Calculated properties

WC [P-6m2], Sb migration by the vacancy mechanism, on C's site, paired with a vacancy of C / DFT-r2SCAN (remark: not checked against measurements; activation energies built on it missed their lab check) / migration barrier (within the (001) plane) 4.16 eV / upper bound on the migration barrier (in all three dimensions) 5.74 eV / top of the highest hop in which the guest moves (above the lowest guest-vacancy pair) 4.16 eV
cubic Sc2O3 [Ia-3], Be migration by the interstitial mechanism, path: the lowest for long-range travel, charge +2 / DFT-r2SCAN (remark: not checked against measurements) / migration barrier 1.65 eV / migration volume (positive if pressure raises the barrier) -5.3 Å³ / slope of the migration barrier with tensile biaxial strain in the (001) plane (minimum over orientations) -9 meV/% / slope of the migration barrier with tensile biaxial strain in the (001) plane (maximum over orientations) 114 meV/% / slope of the migration barrier with tensile strain under uniaxial stress along [110] (minimum over orientations) -10 meV/% / slope of the migration barrier with tensile strain under uniaxial stress along [110] (maximum over orientations) 97 meV/%
NiSi [Pnma], scandium diffusion via vacancies, Ni-substitutional, in a pair with V_Ni, axes chosen so that c > a > b / RPBE on r²SCAN geometries (remark: not checked against measurements; an upper bound; activation energies built on it missed their lab check) / migration barrier (along [010]) 2.18 eV / upper bound on the migration barrier (in all three dimensions) 2.80 eV / top of the highest hop in which the guest moves (above the lowest guest-vacancy pair) 0.64 eV
HfN [Fm-3m], Ga migration by the interstitial mechanism / PBEsol on r²SCAN geometries (remark: not checked against measurements; a lower path may be missing) / migration barrier (in all three dimensions) 3.47 eV / solution energy at the highest saddle (against bulk Ga) 12.13 eV / migration barrier as a true interstitial, never resting on a host atom's site 0.87 eV